Relaxed structures from a DFT study of EtOH adsorbed on bare NiO(100)

They can include metastable forms and reference structures, such as a clean host or a free molecule. Learned potentials proposed many of the starting structures, and made any amorphous part.

A slab (C2H6Ni48O49), relaxed in r2SCAN+rVV10 with the first 32 atoms held:
105
Lattice="11.7369 0 0 0 11.7369 0 0 0 25" pbc="T T F"
O 1.479 1.464 5
O 4.413 1.464 5
O 7.348 1.464 5
O 10.282 1.464 5
Ni 0.016 2.931 5.016
Ni 2.951 2.931 5.016
Ni 5.885 2.931 5.016
Ni 8.819 2.931 5.016
O 1.479 4.398 5
O 4.413 4.398 5
O 7.348 4.398 5
O 10.282 4.398 5
Ni 0.016 5.865 5.016
Ni 2.951 5.865 5.016
Ni 5.885 5.865 5.016
Ni 8.819 5.865 5.016
O 1.479 7.332 5
O 4.413 7.332 5
O 7.348 7.332 5
O 10.282 7.332 5
Ni 0.016 8.799 5.016
Ni 2.951 8.799 5.016
Ni 5.885 8.799 5.016
Ni 8.819 8.799 5.016
O 1.479 10.266 5
O 4.413 10.266 5
O 7.348 10.266 5
O 10.282 10.266 5
Ni 0.016 11.733 5.016
Ni 2.951 11.733 5.016
Ni 5.885 11.733 5.016
Ni 8.819 11.733 5.016
O 5.866 0.002 7.058
Ni 1.463 1.464 7.057
Ni 4.397 1.465 7.058
Ni 7.337 1.46 7.069
Ni 10.264 1.461 7.059
O -0.001 2.935 7.055
O 2.932 2.932 7.059
O 5.866 2.929 7.059
O 8.794 2.931 7.059
Ni 1.464 4.399 7.058
Ni 4.397 4.398 7.058
Ni 7.331 4.398 7.059
Ni 10.267 4.398 7.056
O 2.931 5.865 7.059
O 5.864 5.865 7.059
O 8.799 5.865 7.058
O 11.734 5.866 7.059
Ni 1.464 7.332 7.058
Ni 4.397 7.332 7.058
Ni 7.331 7.332 7.058
Ni 10.267 7.332 7.058
O -0.001 8.797 7.056
O 2.931 8.8 7.059
O 5.861 8.797 7.055
O 8.799 8.795 7.058
Ni 1.463 10.267 7.058
Ni 4.397 10.266 7.057
Ni 7.336 10.269 7.058
Ni 10.265 10.268 7.06
O 0.001 11.733 7.058
O 2.932 11.733 7.058
O 8.796 11.734 7.078
Ni 11.71 0 9.099
O 1.45 1.464 9.117
O 4.377 1.462 9.12
O 10.268 1.486 9.096
Ni 2.907 2.932 9.101
Ni 5.835 2.942 9.099
Ni 8.79 2.942 9.095
Ni 11.716 2.933 9.097
O 1.449 4.4 9.119
O 4.379 4.401 9.119
O 7.318 4.403 9.121
O 10.251 4.404 9.115
Ni 2.909 5.866 9.102
Ni 5.845 5.867 9.101
Ni 8.78 5.868 9.1
Ni 11.714 5.866 9.101
O 1.449 7.331 9.119
O 4.38 7.332 9.12
O 7.316 7.331 9.12
O 10.25 7.331 9.12
Ni 2.909 8.799 9.101
Ni 5.841 8.795 9.095
Ni 8.777 8.797 9.096
Ni 11.718 8.797 9.097
O 7.294 10.248 9.102
O 10.271 10.248 9.104
O 1.45 10.267 9.119
O 4.379 10.267 9.118
Ni 2.905 11.734 9.1
Ni 5.832 11.729 9.089
O 7.288 1.492 9.161
Ni 8.802 11.723 9.183
H 7.863 0.926 11.026
O 8.561 0.282 11.247
H 9.465 9.552 11.401
H 7.16 10.518 11.569
C 8.01 10.98 12.083
C 9.093 9.966 12.344
H 9.939 10.426 12.857
H 8.709 9.151 12.959
H 7.663 11.434 13.015

A slab (C2H6Ni48O49), relaxed in r2SCAN+rVV10 with the first 32 atoms held:
105
Lattice="11.7369 0 0 0 11.7369 0 0 0 25" pbc="T T F"
O 1.479 1.464 5
O 4.413 1.464 5
O 7.348 1.464 5
O 10.282 1.464 5
Ni 0.016 2.931 5.016
Ni 2.951 2.931 5.016
Ni 5.885 2.931 5.016
Ni 8.819 2.931 5.016
O 1.479 4.398 5
O 4.413 4.398 5
O 7.348 4.398 5
O 10.282 4.398 5
Ni 0.016 5.865 5.016
Ni 2.951 5.865 5.016
Ni 5.885 5.865 5.016
Ni 8.819 5.865 5.016
O 1.479 7.332 5
O 4.413 7.332 5
O 7.348 7.332 5
O 10.282 7.332 5
Ni 0.016 8.799 5.016
Ni 2.951 8.799 5.016
Ni 5.885 8.799 5.016
Ni 8.819 8.799 5.016
O 1.479 10.266 5
O 4.413 10.266 5
O 7.348 10.266 5
O 10.282 10.266 5
Ni 0.016 11.733 5.016
Ni 2.951 11.733 5.016
Ni 5.885 11.733 5.016
Ni 8.819 11.733 5.016
O 2.93 0.001 7.058
Ni 1.458 1.46 7.07
Ni 4.399 1.465 7.058
Ni 7.334 1.464 7.058
Ni 10.268 1.461 7.058
O 0.004 2.931 7.059
O 2.93 2.929 7.059
O 5.864 2.932 7.059
O 8.796 2.936 7.055
Ni 1.465 4.398 7.059
Ni 4.399 4.398 7.058
Ni 7.332 4.399 7.058
Ni 10.266 4.398 7.057
O 2.932 5.865 7.059
O 5.865 5.865 7.059
O 8.799 5.865 7.059
O 11.734 5.865 7.058
Ni 1.464 7.332 7.057
Ni 4.399 7.332 7.058
Ni 7.332 7.332 7.058
Ni 10.266 7.332 7.058
O 2.935 8.797 7.055
O 5.865 8.799 7.059
O 8.796 8.796 7.055
O 11.734 8.795 7.058
Ni 1.459 10.268 7.059
Ni 4.399 10.266 7.056
Ni 7.333 10.266 7.058
Ni 10.268 10.268 7.058
O 5.864 11.733 7.058
O 8.794 11.733 7.057
O 11.732 11.734 7.078
Ni 8.787 -0.001 9.1
O 4.389 1.462 9.121
O 7.316 1.463 9.117
O 10.236 1.486 9.097
Ni 2.922 2.942 9.1
Ni 5.85 2.931 9.101
Ni 8.779 2.932 9.098
Ni 11.702 2.942 9.094
O 1.447 4.403 9.121
O 4.386 4.401 9.119
O 7.316 4.4 9.119
O 10.251 4.404 9.115
Ni 2.912 5.867 9.101
Ni 5.848 5.866 9.102
Ni 8.779 5.866 9.101
Ni 11.714 5.868 9.1
O 1.449 7.331 9.12
O 4.385 7.331 9.12
O 7.316 7.331 9.119
O 10.252 7.33 9.12
Ni 2.917 8.794 9.094
Ni 5.849 8.799 9.101
Ni 8.777 8.798 9.098
Ni 11.716 8.796 9.095
O 1.471 10.248 9.101
O 10.232 10.247 9.102
O 4.387 10.267 9.119
O 7.316 10.267 9.119
Ni 2.927 11.729 9.089
Ni 5.853 11.734 9.1
O 1.478 1.49 9.163
Ni 11.702 11.72 9.184
H 0.897 0.938 11.025
O 0.216 0.277 11.252
H 11.138 9.514 11.388
H 1.673 10.561 11.552
C 0.81 10.988 12.074
C 11.505 9.93 12.332
H 0.189 9.122 12.931
H 10.647 10.35 12.859
H 1.145 11.446 13.01

A slab (C2H6Ni48O49), relaxed in r2SCAN+rVV10 with the first 32 atoms held:
105
Lattice="11.7369 0 0 0 11.7369 0 0 0 25" pbc="T T F"
O 1.479 1.464 5
O 4.413 1.464 5
O 7.348 1.464 5
O 10.282 1.464 5
Ni 0.016 2.931 5.016
Ni 2.951 2.931 5.016
Ni 5.885 2.931 5.016
Ni 8.819 2.931 5.016
O 1.479 4.398 5
O 4.413 4.398 5
O 7.348 4.398 5
O 10.282 4.398 5
Ni 0.016 5.865 5.016
Ni 2.951 5.865 5.016
Ni 5.885 5.865 5.016
Ni 8.819 5.865 5.016
O 1.479 7.332 5
O 4.413 7.332 5
O 7.348 7.332 5
O 10.282 7.332 5
Ni 0.016 8.799 5.016
Ni 2.951 8.799 5.016
Ni 5.885 8.799 5.016
Ni 8.819 8.799 5.016
O 1.479 10.266 5
O 4.413 10.266 5
O 7.348 10.266 5
O 10.282 10.266 5
Ni 0.016 11.733 5.016
Ni 2.951 11.733 5.016
Ni 5.885 11.733 5.016
Ni 8.819 11.733 5.016
Ni 1.465 1.463 7.058
Ni 4.398 1.463 7.057
Ni 7.334 1.467 7.057
Ni 10.263 1.468 7.068
O 2.931 2.93 7.058
O 5.861 2.931 7.056
O 8.797 2.93 7.077
O 11.734 2.925 7.059
Ni 1.464 4.398 7.056
Ni 4.398 4.399 7.058
Ni 7.335 4.396 7.061
Ni 10.264 4.396 7.059
O 0.001 5.867 7.055
O 2.931 5.865 7.059
O 5.863 5.867 7.057
O 8.798 5.868 7.059
Ni 1.464 7.332 7.058
Ni 4.398 7.332 7.058
Ni 7.332 7.331 7.059
Ni 10.267 7.33 7.058
O 2.931 8.799 7.059
O 5.865 8.799 7.059
O 8.8 8.8 7.058
O 11.734 8.799 7.059
Ni 1.464 10.265 7.057
Ni 4.397 10.265 7.058
Ni 7.332 10.265 7.057
Ni 10.268 10.265 7.059
O 2.931 11.732 7.059
O 5.863 11.729 7.054
O 8.805 11.733 7.06
O 11.733 11.734 7.058
O 7.295 1.442 9.098
O 1.455 1.465 9.121
O 4.381 1.464 9.12
Ni 2.914 2.931 9.1
Ni 5.845 2.932 9.092
Ni 11.726 2.941 9.094
O 1.454 4.398 9.115
O 4.38 4.397 9.119
O 7.297 4.413 9.114
O 10.273 4.412 9.097
Ni 2.912 5.865 9.1
Ni 5.845 5.866 9.1
Ni 8.782 5.859 9.102
Ni 11.715 5.866 9.097
O 1.45 7.333 9.12
O 4.382 7.333 9.119
O 7.318 7.333 9.119
O 10.25 7.333 9.117
Ni 2.912 8.797 9.102
Ni 5.845 8.796 9.1
Ni 8.78 8.793 9.1
Ni 11.714 8.795 9.101
O 1.452 10.263 9.119
O 4.382 10.264 9.121
O 7.317 10.262 9.118
O 10.25 10.261 9.121
Ni 2.913 11.732 9.101
Ni 5.839 11.73 9.093
Ni 8.776 11.723 9.092
Ni 11.727 11.723 9.098
O 10.284 1.435 9.156
Ni 8.772 2.942 9.178
H 9.723 2.002 11.028
O 9.06 2.686 11.235
H 8.028 0.105 11.338
H 7.08 2.369 11.644
C 8.047 2.132 12.096
C 8.202 0.641 12.278
H 9.199 0.39 12.65
H 7.473 0.268 13
H 8.118 2.65 13.056

A slab (C2H6Ni48O49), relaxed in r2SCAN+rVV10 with the first 32 atoms held:
105
Lattice="11.7369 0 0 0 11.7369 0 0 0 25" pbc="T T F"
O 1.479 1.464 5
O 4.413 1.464 5
O 7.348 1.464 5
O 10.282 1.464 5
Ni 0.016 2.931 5.016
Ni 2.951 2.931 5.016
Ni 5.885 2.931 5.016
Ni 8.819 2.931 5.016
O 1.479 4.398 5
O 4.413 4.398 5
O 7.348 4.398 5
O 10.282 4.398 5
Ni 0.016 5.865 5.016
Ni 2.951 5.865 5.016
Ni 5.885 5.865 5.016
Ni 8.819 5.865 5.016
O 1.479 7.332 5
O 4.413 7.332 5
O 7.348 7.332 5
O 10.282 7.332 5
Ni 0.016 8.799 5.016
Ni 2.951 8.799 5.016
Ni 5.885 8.799 5.016
Ni 8.819 8.799 5.016
O 1.479 10.266 5
O 4.413 10.266 5
O 7.348 10.266 5
O 10.282 10.266 5
Ni 0.016 11.733 5.016
Ni 2.951 11.733 5.016
Ni 5.885 11.733 5.016
Ni 8.819 11.733 5.016
O 2.931 0.001 7.056
O 5.869 -0.001 7.054
O 11.732 -0.001 7.057
Ni 1.462 1.464 7.058
Ni 4.399 1.464 7.057
Ni 7.334 1.464 7.058
Ni 10.266 1.463 7.058
O 2.932 2.931 7.058
O 5.866 2.931 7.059
O 8.799 2.931 7.059
O 11.733 2.93 7.059
Ni 1.463 4.398 7.057
Ni 4.399 4.398 7.059
Ni 7.333 4.397 7.058
Ni 10.266 4.397 7.058
O 2.936 5.863 7.058
O 5.865 5.866 7.058
O 8.799 5.864 7.059
O 11.73 5.86 7.054
Ni 1.465 7.334 7.057
Ni 4.393 7.335 7.068
Ni 7.333 7.331 7.058
Ni 10.268 7.332 7.058
O 2.929 8.799 7.078
O 5.865 8.795 7.059
O 8.798 8.799 7.058
O 11.73 8.801 7.059
Ni 1.466 10.264 7.061
Ni 4.393 10.264 7.058
Ni 7.332 10.266 7.058
Ni 10.268 10.266 7.059
O 8.799 11.733 7.059
Ni 2.91 -0.001 9.09
Ni 5.85 0.004 9.092
O 1.45 1.466 9.12
O 4.382 1.466 9.12
O 7.319 1.465 9.121
O 10.25 1.464 9.119
Ni 2.91 2.93 9.099
Ni 5.846 2.93 9.101
Ni 8.781 2.93 9.101
Ni 11.713 2.93 9.1
O 1.448 4.392 9.116
O 4.381 4.394 9.121
O 7.319 4.396 9.119
O 10.249 4.396 9.12
Ni 2.901 5.858 9.093
Ni 5.852 5.857 9.098
Ni 8.783 5.865 9.101
Ni 11.712 5.864 9.097
O 1.43 7.307 9.094
O 7.321 7.334 9.122
O 10.249 7.333 9.117
Ni 5.853 8.801 9.091
Ni 8.785 8.799 9.1
Ni 11.723 8.796 9.101
O 1.434 10.287 9.115
O 4.403 10.288 9.098
O 7.319 10.266 9.121
O 10.25 10.265 9.12
Ni 8.783 11.733 9.101
Ni 11.713 11.734 9.099
O 4.407 7.308 9.15
Ni 2.907 8.804 9.181
H 3.761 7.951 11.242
O 3.048 8.606 11.247
H 5.423 9.973 11.408
H 3.026 10.603 11.613
C 3.405 9.705 12.109
C 4.893 9.797 12.347
H 5.275 8.882 12.808
H 2.862 9.58 13.05
H 5.117 10.625 13.023
